Calculated properties

crystal & space group & system & theory & calculated E_gap [eV] \\
\hline
Mg2SSe & R3m & (11-20) surface, 10.1 Å film & HSE06@PBE & 3.94 \\
AlGaPAs & I212121 & - & HSE06 & 2.05 \\